Calculated properties

- GaAlAs2 (P-4m2) with Cd on 3.12% of the Ga sites (3.4×10²⁰ cm⁻³), ordered alloy, periodic array of neutral dopants, at the undoped r2SCAN lattice, no spin-orbit coupling: TASK on r2SCAN geometries (remark: not checked against measurements) energy of the zone-centre electron valley measured from the conduction-band edge, without doping 0.161 eV, doping-induced shift of the Γ valley relative to the conduction band edge -0.001 eV, energy of the conduction valley at 0.94 of the way from Γ to M relative to the band edge in the undoped host 0.354 eV, variation with doping of E$_c$ − E$_{CBM}$ for the valley at 0.94 of the way from Γ to M -0.013 eV